(010)-oriented CdZn4Se4Te surface [Imm2], 8.2 Å thick film | LDA (remark: doubtful: it includes the strain energy of another functional's geometry) | surface energy per unit area 0.5 J/m^2
(010)-oriented dicalcium manganate surface [Pbam], 9.2 Å thick film | PBEsol+U (remark: doubtful: it includes the strain energy of another functional's geometry) | surface energy per unit area 1.8 J/m^2
(11-20)-oriented BiSF surface [P6_3mc], 8.1 Å thick film | r²SCAN | surface energy per unit area 0.4 J/m^2
NaCd4P3 (sodium cadmium phosphide) [R-3m], (11-20) facet, 4.3 Å thick film | PBEsol | surface energy per unit area 0.5 J/m^2
Nb4Ir5Zn [P4/mmm], (110) surface, 8.1 Å film | MACE-MPA-0 (machine-learned potential) | surface energy per unit area 2.4 J/m^2
SnGe3C2 [P3m1], (11-20) surface, 5.4 Å film | HSE06 (remark: doubtful: it includes the strain energy of another functional's geometry) | surface energy per unit area 0.8 J/m^2
Sc8RuCu2 [C2/m], (110) surface, 13.4 Å film | r²SCAN | surface energy per unit area 1.6 J/m^2
(010)-oriented intermetallic VPd5 surface [Cmmm], 11.4 Å thick film | MEAM (force field) | surface energy per unit area 1.8 J/m^2
CdZn4S2Te3 [R3m], (11-20) surface, 8.3 Å film | MS1 (remark: doubtful: it includes the strain energy of another functional's geometry) | surface energy per unit area 0.2 J/m^2
(001)-oriented YGeBi surface [Cmcm], 10.4 Å thick film | vdW-DF-cx (remark: doubtful: it includes the strain energy of another functional's geometry) | surface energy per unit area 0.9 J/m^2
BaIrNiSi2 (barium iridium nickel silicide) [I-4m2], (100) facet, 8.0 Å thick film | PBEsol | surface energy per unit area 1.1 J/m^2
LaPdZnGa2 [I-4m2], (100) surface, 6.5 Å film | PBEsol | surface energy per unit area 1.3 J/m^2